Computed values

We ran r2SCAN+rVV10 on the reaction CH3* → CH3(g) (desorption of a radical) at a surface As atom on otherwise clean AlAs(001)-c(4×4)β (a neighbouring As bears nothing, the dimer is the middle one of its block, 1.28 nm² cell) and found that its length of the As-C bond before it breaks is 1.96 Å.
When Al,Gd-codoped polar orthorhombic (Pca2_1) Hf$_{0.5}$Zr$_{0.5}$O$_2$ with Al on 3.12% and Gd on 3.12% of the cation sites and compensating vacancies on 1.56% of the O sites (stress-free, single Hf$_{15}$Zr$_{15}$AlGdO$_{63}$ special quasirandom structure, collective polarization reversal through the Pbcm intermediate with oxygen crossing the cation planes) is calculated with HSE06 on r2SCAN+rVV10 geometries (remark: not checked against measurements), the switching barrier is 162.2 meV per formula unit.
We ran rev-vdW-DF2 on COOH on CO-precovered Mo(321) (9.0 CO/nm²) (A = 1.11 nm²) (remark: the layer rearranges into a higher form than its reference, and a lower one may exist; the layer has a lower arrangement that the search missed; the search may have missed a lower arrangement of the layer) and found that its shortest bond from adsorbate O to surface Mo is 2.16 Å, its shortest bond from adsorbate C to surface Mo is 2.15 Å, its longest O-C bond length within the adsorbate is 1.33 Å and its O-H bond length within the adsorbate is 1.00 Å.
When a polar-face SiO$_2$/4H-SiC structure with one Si atom near the interface replaced by La (3.0 Å into the amorphous SiO2 from interface 2, the C face, (000-1), of 4H-SiC against SiO2, at a site bonded to 1 C + 3 O, Fermi level at the VBM of 4H-SiC, against double hcp La and Si) is calculated with hybrid DFT (HSE06) (remark: one site in one model; includes a wider rearrangement of the stack; not converged with the cell's size; a hybrid's energy for a metal is a doubtful reference; not checked against measurements), the formation energy (charge +1) is -0.50 eV.
We ran optB88-vdW//rev-vdW-DF2 on Si$_2$H$_6$ on the hfac-covered Rh(211) surface (1.7 hfac nm⁻²) (1.78 nm² cell, hfac: hexafluoroacetylacetonate) (remark: the same calculation in rev-vdW-DF2 missed its lab check on clean surfaces; an adsorbed state may be short-lived; only a state on top of the layer, and a chemisorbed one may have been missed; it may split as it lands; the layer has a lower arrangement that the search missed) and found that its adsorption energy (negative if bound) is -0.51 eV.
We ran DD-RSH-CAM on Sc$_{\mathrm{Ga}}$ in zincblende gallium antimonide [F$\bar{4}$3m] and found that its distance from the Sc atom to its nearest neighbour, Sb (charge 0) is 2.74 Å and its displacement of the Sc atom from the lattice site (charge 0) is 0.20 Å.
We ran RPBE on r2SCAN geometries on Ru$_{\mathrm{Al}}$ in Al$_3$Ni$_2$ [P$\bar{3}$m1] (most favorable crystallographically distinct site) (remark: not checked against measurements) and found that its solution energy (against bulk Ru and bulk Al) is 1.89 eV.
We ran r2SCAN+rVV10 on a single Nb adatom on clean TaC(100) and found that its distance to the nearest C atom (at its lowest site) is 1.93 Å, its height above the clean surface's outermost atom (at its lowest site) is 1.83 Å, its Bader charge (at its lowest site) is 0.40 e and its magnitude of its Hirshfeld spin moment (at its lowest site) is 0.00 μB.
We ran DFT (r2SCAN) on an O atom (of a hydroxyl; neighbours Ga at 1.94 Å (which has 4 O), In at 2.20 Å (3 O), In at 2.32 Å (6 O); H at 1.019 Å; 1.02 Å from the defect) at interstitial H (charge -1; as a hydroxyl; nearest metals Ga at 2.5 Å, Ga at 2.5 Å, In at 2.6 Å, In at 2.7 Å and In at 2.8 Å) in amorphous In-Ga-Zn oxide (In:Ga:Zn = 4:1:1) (remark: not checked against measurements; a learned potential made the glass; the structure isn't a minimum in HSE06; metals trap two of the electrons, and in HSE06 such forms are almost never as stable as charge +1; without the cell's charged background, about 0.2 eV higher per unit of positive charge; with the core hole its sign may differ) and found that its initial-state O 1s binding-energy shift (relative to its element's mean in the defect-free film) is 1.48 eV and its initial-state O 1s binding-energy shift (relative to the same atom without the defect) is 1.40 eV.
We ran rev-vdW-DF2 on r2SCAN+rVV10 geometries on the reaction Hf-O + H2S → Hf-SH + H-O of one molecule with one Hf-O bond in non-crystalline HfO$_2$ (single typical site: bond length 2.01 Å, Hf under attack with 5 O neighbors, departing O with 3 Hf neighbors and angles to the bond of 104° and 137°) (remark: barely checked against measurements; a learned potential made the glass; other bonds change too; probably about 0.2 eV too low, to judge by coupled cluster on molecules; the search is unsure in glasses with a metal; the attacked bond doesn't fully break) and found that its transition-state energy (relative to the free gas and the empty glass) is 4.74 eV and its activation barrier (from the molecule's lowest state beside the bond) is 0.14 eV.
We ran r2SCAN on HSE06 geometries on Co on Y's site in cubic Y2O3 [Ia-3] (charge +2, spin 3, on the Y site with 6 O at a mean 2.28 Å, about C1 symmetry) (remark: a lower, rearranged state exists) and found that its net spin on all the Co atoms is 3.20 electrons, its net spin on all the O atoms is 2.78 electrons and its net spin on all the Y atoms is 0.01 electrons.
When cubic zinc-blende GaN with 16.7% of the cations substituted by Be and 16.7% by Si (zero stress, one Ga$_{32}$Be$_8$Si$_8$N$_{48}$ special quasirandom structure (SQS)) is calculated with DFT (r2SCAN) (remark: not checked against measurements), the lattice constant a is 4.359 Å.
We ran transition-state theory with Eckart tunneling on PBE0-D3(BJ)//ωB97X-D3(BJ) on the gas-phase abstraction Ti(CH3)2Cp2 + O → Ti(CH2)(CH3)Cp2 + OH (remark: not checked against measurements) and found that its log10 of the rate constant in cm³ molecule⁻¹ s⁻¹ (100 °C, high-pressure limit) is -9.5, its log10 of the rate constant in cm³ molecule⁻¹ s⁻¹ (200 °C, high-pressure limit) is -9.8, its log10 of the rate constant in cm³ molecule⁻¹ s⁻¹ (300 °C, high-pressure limit) is -10.2 and its log10 of the rate constant in cm³ molecule⁻¹ s⁻¹ (400 °C, high-pressure limit) is -10.4.
We ran transition-state theory on r2SCAN+rVV10 on the etch step *Ti + *OH + HCl(g) → *Ti-Cl + H2O(g) (HCl turning OH into H2O) on hydroxylated anatase TiO$_2$(001) carrying 4.7 singly coordinated OH per nm² (cell area 1.28 nm²) (remark: not checked against measurements; the products lie above the transition state) and found that its log10 of the rate of crossing the barrier in s⁻¹ (from the gas at 1 Torr, per free site, 25 °C) is 2.5, its log10 of the rate of crossing the barrier in s⁻¹ (from the gas at 1 Torr, per free site, 250 °C) is 2.1, its log10 of the rate of crossing the barrier in s⁻¹ (from the gas at 1 Torr, per free site, 600 °C) is 2.0, its log10 of the rate constant of crossing the barrier in s⁻¹ (from the adsorbed state, 25 °C) is 4.2, its log10 of the rate constant of crossing the barrier in s⁻¹ (from the adsorbed state, 250 °C) is 7.4 and its log10 of the rate constant of crossing the barrier in s⁻¹ (from the adsorbed state, 600 °C) is 9.1.
When crystalline InGaZnO$_4$ (R3m) at a substitutional Sb doping level of 3.1×10²¹/cm³ (Ga-site fraction 25%) (crystal with separate Ga and Zn layers, neutral dopants in a periodic supercell, undoped r2SCAN lattice parameters, C$_s$ site symmetry, without SOC) is calculated with LAK on r2SCAN geometries (remark: not checked against measurements), the calculated mean energy of the impurity band in the gap (above the valence band edge) is 0.18 eV, the calculated bottom of the impurity band in the gap (above the valence band edge) is 0.03 eV, the calculated top of the impurity band in the gap (above the valence band edge) is 0.25 eV, the filling of the impurity band in the gap is 100 %, the share on Sb of the impurity band in the gap is 25 % and the share on Sb's neighbors of the impurity band in the gap is 44 %.
When Zn on Ga's site next to a vacancy of Ga in wurtzite GaN [P63mc] (charge -1, spin 3/2, about C1 symmetry, nucleus: N with 3 Ga at 1.93 Å, 3.54 Å from the atom with the most spin) is calculated with hybrid DFT (HSE06), the isotropic ¹⁴N hyperfine coupling a is 12.1 MHz, the axial ¹⁴N hyperfine coupling b (A∥ = a + 2b) is 12.3 MHz, the quadrupole coupling eQVzz/h of ¹⁴N is 3.92 MHz, the field-gradient asymmetry η is 0.03, the net spin on the atom (in its Voronoi cell) is 0.809 electrons and the net s spin on the atom (in its PAW sphere) is 0.023 electrons.
When Br$_{\mathrm{O}}$ in rhombohedral yttrium oxyfluoride (using elemental reference phases for the atomic chemical potentials) is calculated with hybrid DFT (HSE06) (remark: not checked against measurements), the formation energy with Fermi level in mid gap is 5.07 eV, the most stable charge with Fermi level in mid gap is 1 e, the formation energy with Fermi level at valence band top (charge +1) is 1.75 eV, the formation energy with Fermi level at valence band top (charge 0) is 7.32 eV and the formation energy with Fermi level at valence band top (charge -1) is 13.26 eV.
When a Zn atom (with a share of the trapped electrons; neighbours O at 1.98, 2.12 and 2.34 Å; nearest metal Zn at 2.40 Å; 3.78 Å from the defect) at interstitial H (charge -1; as a hydroxyl; nearest metals Ga at 2.4 Å, Ga at 2.5 Å, Zn at 2.8 Å, Ga at 2.8 Å and Zn at 3.3 Å) in amorphous gallium zinc oxide with an atomic Ga:Zn ratio of 1:2 is calculated with DFT (r2SCAN) (remark: not checked against measurements; a learned potential made the glass; it may ionize in a larger cell; metals trap two of the electrons, and in HSE06 such forms are almost never as stable as charge +1; includes a lasting rearrangement of the glass; without the cell's charged background, about 0.2 eV higher per unit of positive charge; with the core hole its sign may differ), the initial-state Zn 1s binding-energy shift (relative to its element's mean in the defect-free film) is 0.42 eV and the initial-state Zn 1s binding-energy shift (relative to the same atom without the defect) is 0.46 eV.
We ran DFT (PBEsol) on the band of the rock of CH3 bonded to C (mixed with the wag of CH2 bonded to C and Zn; C-C stretch of CH3 bonded to C; the lower in wavenumber of 2 such; one mode per cell) at the reacting site after the step O-SiMe3* + ZnEt2 → O-ZnEt* + SiMe3Et (earlier: SiMe3(NMe2) binds at O-H and loses NMe2 as HNMe2) on (101)-oriented alpha-cristobalite SiO$_2$ with 4.9 Q3 Si-OH surface sites per nm² (simulation cell of 1.6 nm²) (remark: not checked against measurements; the product may have lower forms) and found that its infrared intensity (per cell, field normal to the surface) is 4.9 km/mol.
We ran HSE06 on r2SCAN geometries on an O atom (bonded to 2 In and 2 Ga at 1.84 to 2.23 Å) in non-crystalline In–Ga–Zn oxide with [In]:[Ga]:[Zn] = 3:2:1 (sample 6, generated by quenching, no defect introduced) (remark: such values missed their lab check; a learned potential made the glass) and found that its quadrupole coupling C_Q of ¹⁷O is 2.32 MHz.
We ran r2SCAN+rVV10//rev-vdW-DF2 on the reaction Al(iPr-amd)(CH3)* → Al(iPr-amd)* + CH3* on Al-terminated NiAl(100) (iPr-amd: N,N'-diisopropylacetamidinate) (remark: the same calculation in rev-vdW-DF2 missed its lab check; a much lower path may exist) and found that its activation barrier from the adsorbed reactant is 1.29 eV.
When the gas-phase dissociative electron attachment e⁻ + C2F5CH=CH2 → CF3CFCHCH2 + F⁻ (parent molecule: 3,3,4,4,4-pentafluoro-1-butene) is calculated with CCSD(T)//ωB97X-D3(BJ) (remark: not checked against measurements), the thermochemical threshold energy at 0 K is 1.12 eV.
We ran LAK on r2SCAN geometries on bulk ZnTe (F-43m) in which 1.56% of the tellurium sites are occupied by bromine (impurity density 2.8×10²⁰ cm⁻³) (periodic doping, neutral charge state, lattice vectors held at pristine r2SCAN+rVV10 values, SOC off) (remark: the same calculation in HSE06 missed its lab check; the sampled k-points may miss some valleys) and found that its optical effective mass of the electrons is 0.238 m_e and its unscreened plasma energy is 1.27 eV.
When Mn at a Ni site of the [001] Σ5 (310) symmetric tilt grain boundary in C1 (CaF2-type) NiSi$_2$ (Ni substitutional site, 1.9 Å off the boundary plane, 1 solute/0.92 nm²) is calculated with DFT (r2SCAN) (remark: not checked against measurements), the segregation energy from a substitutional site in bulk NiSi2 (negative if bound) is 0.64 eV.
We ran r2SCAN on HSE06 geometries on the Zr$_{\mathrm{Al}}$-H$_{\mathrm{i}}$ complex in corundum (alumina) (charge -2, spin 1, about C3 symmetry, nucleus: Al with 6 O at 1.83 to 2.02 Å, 3.44 Å from the atom with the most spin, mean of 3 alike) (remark: the isotropic part lacks core polarization) and found that its isotropic ²⁷Al hyperfine coupling a is 5.52 MHz and its axial ²⁷Al hyperfine coupling b (A∥ = a + 2b) is 0.51 MHz.
When a layer of atomic O on the TiN(100) surface (5.6 × 10¹⁴ O atoms/cm²) is calculated with BEEF-vdW on rescaled rev-vdW-DF2 geometries (remark: the same calculation in rev-vdW-DF2 missed its lab check on pure metals; metastable, as a structure with a displaced host atom lies lower), the mean adsorption energy per O atom (O taken from gaseous H2O minus H2, negative if exothermic) is -0.19 eV.
We ran rev-vdW-DF2 with HSE06 band edges on Pt$_{\mathrm{Mo}}$ in 2H-molybdenum ditelluride (using elemental reference phases for the atomic chemical potentials) (remark: not checked against measurements) and found that its formation energy with Fermi level in mid gap is 2.02 eV and its most stable charge with Fermi level in mid gap is 0.00 e.
We ran B3LYP-D4/C-PCM on Int-2 in the acidic hydrolytic breaking of the germanium–oxygen bond of Ge(OH)$_3$–OGe(OH)$_3$ (cluster model for GeO$_2$) with aqueous H$_3$O⁺ (2 further explicit waters, etchant at 1 mol/L, associative path; at this point: adduct) and found that its Ge-O distance (bond to the leaving group) is 1.970 Å.
We ran optB88-vdW//rev-vdW-DF2 on the dissociation of adsorbed CFO into adsorbed CF and O on Ir(100) (remark: not checked against measurements) and found that its reaction energy (each species adsorbed separately) is 0.03 eV.
We ran transition-state theory with Eckart tunneling on CCSD(T)//ωB97X-D3(BJ) on the gas-phase formation of RuCl3I and SiH2ClI from RuCl4 and SiH2I2 via ligand exchange (remark: not checked against measurements; a ground state's spin is unsure; part of the path wasn't followed, so the barrier may be higher; its basis overbinds saddles with such heavy atoms, so the barrier is probably too low) and found that its log10 of the rate constant in cm³ molecule⁻¹ s⁻¹ (100 °C, high-pressure limit) is -22.8, its log10 of the rate constant in cm³ molecule⁻¹ s⁻¹ (200 °C, high-pressure limit) is -21.1, its log10 of the rate constant in cm³ molecule⁻¹ s⁻¹ (300 °C, high-pressure limit) is -20.0 and its log10 of the rate constant in cm³ molecule⁻¹ s⁻¹ (400 °C, high-pressure limit) is -19.2.
We ran r2SCAN+rVV10//rev-vdW-DF2 on H transfer to the surface (SiH$_3$Cl* → SiH$_2$Cl* + H*) on the Si-terminated TaSi$_2$(10$\bar{1}$2) slab with a preadsorbed F layer of 15.7 atoms nm⁻² (A = 1.53 nm²) (remark: the same calculation in rev-vdW-DF2 missed its lab check on clean surfaces' barriers; the layer has a lower arrangement that the search missed; the surface itself rearranges; counts from the reactant's rearranged layer; the top may be too high, as its layer is in a higher form than the reactant's; the search may have missed a lower arrangement of the layer; may include a further rebuilding of the surface; the saddle is mainly another motion than the bond's breaking) and found that its energy of the transition state relative to the gas-phase reactant is 0.59 eV.
When H interstitial in amorphous In-Ga-Sn-O (In:Ga:Sn = 1:1:1) is calculated with DD-PBE0 (remark: a learned potential made the glass; not checked against measurements; some of its traps are shallow in r2SCAN, and may ionise in a larger cell), the standard deviation over sites of the energy as a hydroxyl beside two trapped electrons less that as a hydride (charge -1) is 0.23 eV.